bare Cu(111) versus methylated amorphous SiO2 (a model of SiOCH), with 2.8 Si-CH3 and 1.4 OH per nm², initial uptake of TaCl5 after the inhibitor (dimethylamino)trimethylsilane (100 Pa; a full layer wherever it stays), precursor at 10 Pa
functional: transition-state theory on optB88-vdW//r2SCAN+rVV10 (no better than guessing on published processes)
remark: r2SCAN+rVV10 missed its lab check on sticking probabilities; first steps on ideal surfaces, not a film's selectivity; one patch of a glass that a learned potential made; the limits are for a further step that takes 1 s or no time; the slab may have a lower form; this approach missed its lab check on selectivity
lower bound on log10 of the ratio of uptake rates, Cu(111) to SiOCH, at 250 °C: 10.1
lower bound on log10 of the ratio of uptake rates, Cu(111) to SiOCH, at 400 °C: 5.2
lower bound on log10 of the ratio of uptake rates, Cu(111) to SiOCH, at 550 °C: 2.0
log10(uptake rate on Cu(111) / uptake rate on SiOCH) at 250 °C, upper limit: 14.9
log10(uptake rate on Cu(111) / uptake rate on SiOCH) at 400 °C, upper limit: 12.5
log10(uptake rate on Cu(111) / uptake rate on SiOCH) at 550 °C, upper limit: 10.8